Calculated properties

Within vdW-DF-cx, the (001) surface plane of layered perovskite Sr₂RuO₄ (I4/mmm, #139) (t_film = 19.0 Å) is found to have a density of states N(E) averaged over approximately E_F ± 0.2 eV of 0.511 states/eV per atom.
The (11-20) surface plane of LaAg₂Sn (P6₃/mmc, #194) (t_film = 11.9 Å) was studied in HSE06, where its density of states N(E) averaged over approximately E_F ± 0.2 eV equals 0.541 states/eV per atom.